Computed values

PBE+D3(BJ) predicts that a sheet of rhombohedral Bi2SSeTe (space group R3m) (2 layers) has a cleavage energy of 0.47 J/m^2.

GGA-PBEsol gives neutral mercury on the zinc site (Hg_Zn) (site 3 of 3) in monoclinic ordered Hg0.4Zn0.6S (space group Cm) (30-atom cell, from the pure elements) a defect formation energy of 1.24 eV.

GGA-PBEsol predicts that a neutral missing gold atom (V_Au) (next to 2 As and 1 P) in orthorhombic Sr4Au4AsPBi2 (space group Imm2) (24-atom cell, from the pure elements) (remark: doubtful) has a defect formation energy of 0.75 eV.

GGA-PBEsol gives the (111) face of cubic Cu2O (copper(I) oxide) (space group Pn-3m) (4.9 Å film) a mean NN distance of 1.835 angstrom, a film thickness t from the outermost nuclear positions of 3.943 angstrom and a shortest interatomic distance d_min of 1.816 angstrom.